copper germanium telluride (Cu<sub>2</sub>GeTe<sub>3</sub>) [Imm2], biaxial ε<sub>∥</sub> = +2%, (010) plane by DFT-PBEsol (remark: without LO-TO splitting) -> top zone-centre optical mode 212 cm^-1